tetragonal GaO4V (space group I-4, No. 82); r2SCAN meta-GGA; electronic permittivity: 2.79; ionic permittivity: 2.66; refractive index: 1.67; birefringence: 0.015; reflectance below the gap: 0.063; electronic polarisability: 10.4 Å³ per formula unit
CdZnS2 (space group Cm); r2SCAN meta-GGA; highest polar longitudinal frequency: 331 cm-1
Cu2HfTeSeS (space group C2/m); r2SCAN meta-GGA; rms displacement at 298 K (S, a): 0.097 Å; rms displacement at 298 K (S, b): 0.092 Å; rms displacement at 298 K (S, c): 0.104 Å
monoclinic AuF4Li (space group C2/c, No. 15), electron carriers; HSE06 + SOC; highest power factor over relaxation time (300 K): 25 ×10¹⁰ W/(m K² s); highest power factor over relaxation time (600 K): 33 ×10¹⁰ W/(m K² s); highest power factor over relaxation time (900 K): 32 ×10¹⁰ W/(m K² s)
tetragonal O7S3Si2Sm4 (space group I4_1/amd, No. 141); r2SCAN meta-GGA; rms displacement along one axis at 298 K (Sm): 0.078 Å; rms displacement along one axis at 298 K (Si): 0.066 Å; rms displacement along one axis at 298 K (O): 0.089 Å; rms displacement along one axis at 298 K (S): 0.103 Å
orthorhombic Mg3MnTe4 (space group Pmn2_1, No. 31); r2SCAN+rVV10 and HSE06; elastic constant (C11): 57.1 GPa; elastic constant (C12): 33.2 GPa; elastic constant (C13): 28.3 GPa; elastic constant (C22): 57.1 GPa; elastic constant (C23): 28.3 GPa; elastic constant (C33): 63.8 GPa
cubic HfNZr3 (space group Pm-3m, No. 221); r2SCAN meta-GGA; plasma energy: 4.3 eV; root mean square Fermi speed: 0.39 ×10⁶ m/s; states of both spins at Fermi level: 0.89 per eV per atom; electron phonon coupling lambda: 0.52; transport electron phonon coupling: 0.52; phonon energy below which half of the transport coupling lies: 17 meV
chalcopyrite As2SiZn; r2SCAN meta-GGA; hole Frohlich coupling: 0.121; hole polaron binding: 4.4 meV; mean longitudinal polar phonon: 36 meV